Computed values

Calculations on half-Heusler RuZrSb with TM (remark: doubtful: it includes the strain energy of another functional's geometry) yield a heat of formation of -0.57 eV atom⁻¹.

Calculations on Al$_{3}$GaInSb$_{5}$ (R3m) with r²SCAN yield a heat of formation of -0.24 eV atom⁻¹.

Calculations on Ga$_{5}$InTeSe$_{3}$S$_{2}$ (Cm) with MACE-MPA-0 (machine-learned potential) (remark: doubtful: it includes the strain energy of another functional's geometry) yield a heat of formation of -0.54 eV atom⁻¹.

With r²SCAN, we obtain for AlAuLa (Imm2) a heat of formation of -0.82 eV atom⁻¹.

With rev-vdW-DF2, we obtain for AgSeSTaO$_{7}$ (Ama2) a heat of formation of -1.56 eV atom⁻¹.

With r²SCAN, we obtain for a freestanding sheet of V$_{3}$GaIn$_{2}$C$_{3}$Ge$_{3}$ a heat of formation of 0.31 eV atom⁻¹.

With PBEsol, we obtain for PtIr$_{5}$Sc$_{6}$ (Cmmm) a heat of formation of -1.03 eV atom⁻¹.

With r²SCAN+rVV10, we obtain for NbMoO5 (P4/nmm) (remark: doubtful: it includes the strain energy of another functional's geometry) a heat of formation of -2.41 eV atom⁻¹.

With HSE06, we obtain for CdRbKCl$_{2}$Br$_{2}$ (Cmcm) a heat of formation of -1.64 eV atom⁻¹.

With HSE06, we obtain for zirconium pyrophosphate (Pnnm) a heat of formation of -2.79 eV atom⁻¹.

Calculations on RhRb$_{3}$H$_{6}$ (Fm$\bar{3}$m) with HSE06 yield a heat of formation of -0.38 eV atom⁻¹.

With PBEsol, we obtain for Ti$_{12}$C$_{3}$ON$_{2}$ (Cmm2) a heat of formation of -1.19 eV atom⁻¹.

With PBEsol, we obtain for Al$_{12}$NbTi$_{3}$ (Im$\bar{3}$m) a heat of formation of -0.35 eV atom⁻¹.

With r²SCAN, we obtain for Co$_{4}$RuFeSc$_{2}$C$_{2}$ (I4/mmm) a heat of formation of -0.23 eV atom⁻¹.

With r²SCAN, we obtain for BiPdCa (F$\bar{4}$3m) a heat of formation of -0.77 eV atom⁻¹.

Calculations on MgCdSSe (P4/mmm) with HSE06 yield a heat of formation of -1.02 eV atom⁻¹.

Calculations on orthorhombic barium vanadium sulfide with r²SCAN (remark: doubtful: this method may have relaxed the cell to another structure than the given one) yield a heat of formation of -1.69 eV atom⁻¹.

Calculations on Nb$_{4}$TiTa$_{4}$ (Fmmm) with r²SCAN+D3(BJ) yield a heat of formation of 0.02 eV atom⁻¹.

Calculations on NiSrS$_{2}$O (Cmcm) with r²SCAN yield a heat of formation of -1.30 eV atom⁻¹.

With r²SCAN+rVV10, we obtain for Fe2Co3Ga (P-3m1) (remark: doubtful: it includes the strain energy of another functional's geometry) a heat of formation of -0.27 eV atom⁻¹.

With BEEF-vdW, we obtain for Pd5Ag2CuAuSn3 (Cm) (remark: doubtful: it includes the strain energy of another functional's geometry) a heat of formation of -0.26 eV atom⁻¹.

Calculations on GaIn$_{5}$P$_{6}$ (C2) with PBEsol yield a heat of formation of -0.23 eV atom⁻¹.

With LDA, we obtain for InAgMgSeS$_{2}$ (Cm) (remark: doubtful: it includes the strain energy of another functional's geometry) a heat of formation of -0.73 eV atom⁻¹.

Calculations on SrNi4O8 (R-3m) with PBEsol yield a heat of formation of -1.20 eV atom⁻¹.